Calculated properties

* YNiAs [P-6m2, No. 187]: DFT (r2SCAN) mean atomic volume 18.2 Å^3/atom
* KGeSiH [P21/m]: DFT (r2SCAN) D_calc 2.81 g/cc, cohesive energy per atom 3.09 eV/atom
* RhAl5 [I4/mcm, No. 140]: DFT (r2SCAN) ΔEf -0.46 eV/atom
* Zr5Sn3 [P6_3/mcm, No. 193]: r2SCAN+rVV10 largest principal value of the plasma frequency tensor 3.10 eV, ħω_p,max − ħω_p,min 0.99 eV
* Al2TeS4 [I4/m, No. 87]: r2SCAN+rVV10 frequency of the lowest Γ-point optical mode 116 cm-1, highest Γ-point phonon frequency including LO–TO splitting 510 cm-1
* NbGeAs [P4/nmm, No. 129]: DFT (r2SCAN) D_calc 7.82 g/cc, cohesive energy per atom 4.90 eV/atom, Fermi-level density of states 0.309 per eV per atom
* SnSb [P-3m1]: rVV10 magnetization M 0.00 μ_B/atom
* LiAl(CN2)2 [Pbcn, No. 60]: r2SCAN+D4 magnetization M 0.00 μ_B/atom
* Li2Hg3 [P4/mbm, No. 127]: DFT (r2SCAN) ΔEf -0.29 eV/atom
* K2Lu2SnO6 [Cmcm, No. 63]: hybrid DFT (HSE06) calculated Eg (direct) 4.90 eV
* GeBrF [Pnma, No. 62]: hybrid DFT (HSE06) calculated E_gap 4.07 eV
* delafossite CuInO2 [R-3m]: hybrid DFT (HSE06) calculated E_gap 1.73 eV